Computed values

We ran PBEsol+DMFT on MoP2 [Cmc2_1] (at p = 12 GPa) and found that its largest lasting magnetic moment of any d shell in the paramagnetic regime is 0.046 μB, its max. d-shell μ_inst is 1.691 μB and its quasiparticle mass enhancement is 1.067.

We ran PBEsol on Ba2Pd6GeAs [R-3m] and found that its volume per atom is 21.2 A^3/atom.

We ran LDA on SrLa2HfO6 [R-3] and found that its electron effective mass is 0.53 mₑ.

We ran r2SCAN on Ga2AlB2As5 [Cm] (+0.5% (010) biaxial strain) and found that its theoretical Eg^dir is 0.783 eV.

When MnFe6 [C2/m] is calculated with PBEsol (remark: not the ground state; doubtful), the unit-cell parameter a is 10.56 Å, the b is 2.412 Å, the cell length c is 5.927 Å, the volumetric mass density is 9.261 g/cm³, the avg. NN distance rNN is 2.409 Å and the lattice parameter β (conventional cell) is 112.1 °.

When B2 PdAl (+0.8% (001) biaxial strain) is calculated with GW (G₀W₀@PBEsol), the theoretical E_gap is 0.00 eV.

We ran LDA on NbO2 [I4_1/amd] and found that its density of states N(E) averaged over approximately EF ± 0.2 eV is 0.256 states/eV per atom.

We ran r2SCAN on CrPt4 [I4/m] (remark: not the ground state; doubtful: it includes the strain energy of another functional's geometry) and found that its heat of formation is -0.17 eV per atom.

We ran HSE06 on Lu5Ru4In [P4/mmm] and found that its second-order elastic constant C33 is 143.6 GPa, its second-order elastic constant C44 is 53.75 GPa, its Poisson's ratio (Hill) is 0.271, its polycrystalline P-wave velocity is 3.929 km s⁻¹, its vt (polycrystal) is 2.202 km s⁻¹ and its θD^el is 269.8 K.

When CrCl3 [Pm-3m] (on the lattice of MoCl3) is calculated with PBEsol+SOC, the density of states N(E) averaged over approximately EF ± 0.2 eV is 1.297 states/eV per atom, the highest spin magnetic moment among all atomic sites is 2.885 μB and the maximum absolute site-resolved orbital moment m_orb is 0.086 μB. When unstrained CrCl3 (vacancy-ordered CdCl2 type) is measured, the ordered moment is 3 μB (for Cr).

When Cs4SrCaMg2Bi4 [C2] is calculated with PBEsol, the energy difference ΔE with respect to the I-42m ordered configuration is 2.907 meV atom⁻¹.

When InSeI [P3m1] (on the lattice of InSeBr) is calculated with rev-vdW-DF2, the electron effective mass is 0.29 mₑ.

When HfSe3 [P2_1/m] (-3% biaxial strain parallel to (001), zero out-of-plane strain) is calculated with r2SCAN+D3(BJ), the density of states N(E) averaged over approximately EF ± 0.2 eV is 0.090 states/eV per atom, the E_strained − E_unstrained is 20.72 meV atom⁻¹ and the average in-plane stress (σxx + σyy)/2 (tensile > 0) is -4.928 GPa.

We ran r2SCAN on Ni8AgAu3 [P-6m2] and found that its net magnetic moment μ is 0.45 μB/atom.

We ran r2SCAN on Ru3Pt2Ag [Cm] (+0.5% biaxial strain in the (001) plane) and found that its volume per atom is 14.8 A^3/atom.

We ran r2SCAN+rVV10 on Ti2ZrMoTe8 [P2/m] (remark: doubtful) and found that its heat of formation is -0.70 eV per atom.